DFT results

## natively oxidised molybdenum (modelled by amorphous MoO3 with 4.1 OH per square nanometre) against amorphous SiO2 with 4.1 OH per square nanometre, initial uptake of MoOCl4 with no inhibitor, precursor pressure of 10 Pa
transition-state theory on r2SCAN+rVV10 (no better than guessing on published processes) results
remark: this method missed its lab check on sticking probabilities; first steps on ideal surfaces, not a film's selectivity; one patch of a glass that a learned potential made; the limits are for a further step that takes 1 s or no time; the slab has a lower form; this approach missed its lab check on selectivity; uptake on oxidised Mo is rough
lower bound on log₁₀(r_Mo,ox/r_SiO2) for oxidized Mo at 250 °C: -7.8
lower bound on log₁₀(r_Mo,ox/r_SiO2) for oxidized Mo at 400 °C: -9.2
lower bound on log₁₀(r_Mo,ox/r_SiO2) for oxidized Mo at 550 °C: -9.8
upper limit of log10 of the uptake rate on oxidised Mo over that on SiO2 at 250 °C: -1.9
upper limit of log10 of the uptake rate on oxidised Mo over that on SiO2 at 400 °C: -1.6
upper limit of log10 of the uptake rate on oxidised Mo over that on SiO2 at 550 °C: -1.2